[PBEsol+DMFT] D022 VNi3 [I4/mmm]: largest lasting moment of a d shell in the paramagnet = 0.250 μB, largest instantaneous moment of a d shell = 1.907 μB, mass enhancement of the quasiparticles = 1.411
[HSE06] HfW2C2 [R-3m]: calculated band gap = 0.00 eV